Computed values

Task: estimate the DFT (PBEsol) result for GaAl3Sb2As2 [Pm] (+2% uniaxial strain along [010], other dimensions held).
Answer: wavenumber of the lowest-lying optical phonon at the Brillouin zone centre (negative if imaginary) 49.84 1/cm

Task: estimate the DFT (PBE) result for rhombohedral CoNi2Cu intermetallic [R3m] ([11-20] axis strained uniaxially by -1.2%).
Answer: V/N 11.1 Å^3/atom

Task: estimate the revTPSS result for monoclinic VMo2GeSi5 [Cm] (remark: doubtful: it includes the strain energy of another functional's geometry).
Answer: formation energy from the elements -0.57 eV/atom

Q: What does r2SCAN meta-GGA give for trigonal lanthanum bismuth scandium oxide LaBiSc2O6 [P-3m1]?
A: The V/N is 14.8 Å^3/atom.

Q: What does DFT (PBE) give for CoAl [P213]?
A: The ρ_calc is 5.889 g/cc, the average nearest-neighbor distance is 2.381 angstrom, the a is 4.593 angstrom and the avg. NN distance at the Al site (13 neighbors) is 2.637 angstrom.
As measured, CoAl (Pm-3m) has a density of 6.04 g/cm³ (given as specific gravity).

Q: What does optB88-vdW give for anti-NiAs-type niobium mononitride?
A: The density of electronic states g(E) within roughly 0.2 eV on either side of the Fermi level is 0.201 states/eV per atom and the mean Fermi speed is 4.371 10⁵ m/s.

Task: estimate the PET-OMAD-S+D3(BJ) (machine-learned potential) result for rhombohedral BiSbTe3 [R-3m] ([1-100] axis strained uniaxially by -1.5%).
Answer: E_strain 0.699 meV atom⁻¹ and tension-positive uniaxial stress -0.464 GPa

Q: What does DFT (PBEsol) give for orthorhombic SnSi4Ge5 [Imm2] (biaxially strained by +2% in the (001) plane, cell otherwise fixed) (remark: doubtful: the gap is so narrow that the bands may be inverted)?
A: The reciprocal of the direction-averaged inverse hole effective mass is 0.092 m0.

Task: estimate the PBE0 result for trigonal ScBN2 [P3m1].
Answer: calculated bandgap 3.85 eV

Task: estimate the DFT (PBE) result for orthorhombic In7P6As [Imm2] ([001] axis strained uniaxially by -0.5%).
Answer: distance from phosphorus to the furthest atom in its first coordination sphere 2.586 angstrom and avg. transverse strain εT 0.172 %

Task: estimate the PET-OMat-S (machine-learned potential) result for orthorhombic In2GaPAs2 [Immm] (remark: without LO-TO splitting).
Answer: top zone-centre optical mode 206 1/cm

Task: estimate the MACE-MPA-0 (machine-learned potential) result for tetragonal lead zinc nitride Pb2ZnN2 [I4/mmm].
Answer: V/N 18.9 Å^3/atom

Q: What does GW (G0W0@PBE) give for trigonal aluminum indium nitride AlIn2N3 [P-3m1] (in the AlSc2N3 lattice)?
A: The calculated bandgap is 2.59 eV.

Task: estimate the PET-OMat-S (machine-learned potential) result for an ultrathin sheet of Ge2SSe.
Answer: wavenumber of the lowest-lying optical phonon at the Brillouin zone centre (negative if imaginary) 74.67 1/cm

Task: estimate the GW (G0W0@PBE) result for tetragonal cesium silver fluoride CsAgF2 [P4/mmm].
Answer: calculated lowest direct bandgap 3.812 eV

Q: What does DFT (PBEsol) give for NbWCr2N2 [P4/nmm]?
A: The calculated bandgap is 0.00 eV.

Task: estimate the PBE0@PBE result for HfO2 [P42/nmc] (+2% biaxial strain in the (001) plane).
Answer: calculated bandgap 6.92 eV
As measured, unstrained HfO2 (monoclinic, P21/c) has a band gap of 5.7 eV.

Task: estimate the DFT (PBE) result for YTaO4 [P21/c].
Answer: average electron effective mass 1.42 m0

Task: estimate the PET-OMAD-S (machine-learned potential) result for Be5Sc [P6/mmm].
Answer: V/N 10.3 Å^3/atom

Q: What does DFT (PBE) give for Zn2SSe [P3m1] (-0.75% uniaxial strain along [11-20])?
A: The calculated lowest direct bandgap is 1.360 eV.

Task: estimate the r2SCAN meta-GGA result for zinc-blende indium(III) antimonide.
Answer: a 6.556 angstrom, ρ_calc 5.578 g/cc, average nearest-neighbor distance 2.839 angstrom, shortest In nearest-neighbour distance 2.839 angstrom and distance from indium to the furthest atom in its first coordination sphere 2.839 angstrom
Experiment gives it a = 6.479 Å (zincblende) and a density of 5.789 g/cm³ (zinc blende).

Task: estimate the HSE06@PBE result for chalcopyrite silver aluminium sulfide.
Answer: calculated bandgap 3.16 eV
In the lab, it shows a band gap of 3.13 eV (chalcopyrite).

Q: What does DFT-LDA give for CoGe [Pm-3m] (on the lattice of RuGe)?
A: The mean Fermi speed is 3.362 10⁵ m/s and the maximum site-projected spin moment is 0.752 μB.

Task: estimate the rev-vdW-DF2 result for monoclinic manganese bismuth sulfide MnBiS3 [C2/m].
Answer: maximum site-projected spin moment 2.576 μB

Q: What does PBEsol+D3(BJ) give for α-stannous oxide?
A: The density of electronic states g(E) within roughly 0.4 eV on either side of the Fermi level is 0.051 states/eV per atom.

Q: What does DFT (PBEsol) give for trigonal ZrSiCSn [P3m1] (in the GeSiCSn lattice)?
A: The density of electronic states g(E) within roughly 0.4 eV on either side of the Fermi level is 0.724 states/eV per atom.

Task: estimate the DFT (PBEsol) result for trigonal TaNbSi2C4 [P3m1] (30% unlike-species pairs, P3m1 ordering).
Answer: density of electronic states g(E) within roughly 0.4 eV on either side of the Fermi level 0.346 states/eV per atom and relative energy vs. the P3m1 ordering with 40% heteroatomic pairs -47.38 meV atom⁻¹

Q: What does DFT (PBEsol) give for Li2CuSb [F-43m] (+2% biaxial strain in the (001) plane, other dimensions held)?
A: The calculated lowest direct bandgap is 0.819 eV.

Task: estimate the HSE06@PBE result for double perovskite Cs2AgInF6 [Fm-3m].
Answer: calculated bandgap 3.97 eV

Q: What does DFT (PBEsol) give for monoclinic Ga6P3As2Sb [Cm] ((010) biaxial strain, ε = +1%)?
A: The a is 13.33 angstrom, the unit cell dimension b is 3.956 angstrom, the c lattice constant is 11.36 angstrom, the ρ_calc is 4.801 g/cc, the average nearest-neighbor distance is 2.407 angstrom and the shortest P nearest-neighbour distance is 2.357 angstrom.

Q: What does EAM (force field) give for tetragonal CoNiAl2 intermetallic [P4/mmm] ((110) biaxial strain, ε = -1.2%)?
A: The E_strain is -0.041 meV atom⁻¹ and the average in-plane stress (tensile positive) is 0.483 GPa.

Task: estimate the r2SCAN meta-GGA result for a sheet of In3Ga3Se4Te2.
Answer: conduction band minimum below the vacuum level 4.18 eV